Simulation summary

crystal	system	method	TS bond length of the new As-Ga bond [Å]	TS bond length of the new H-N bond [Å]	TS bond length of the scissile As-H bond [Å]	lower limit on νi of the TS imaginary mode [cm-1]
GaN(11-20) (clean surface)	reaction AsH3(g) → AsH2* + H* (dissociative adsorption; AsH2 goes to the Ga atom and H to the N atom) at two bonded surface atoms (bare Ga and bare N), 1.14 nm² supercell	r²SCAN+rVV10	2.80	1.43	1.81	1229